DFT results

1. Sn7C (Amm2, #38): PBEsol frequency of the lowest Γ-point optical mode (negative values denote imaginary frequencies) 17.92 1/cm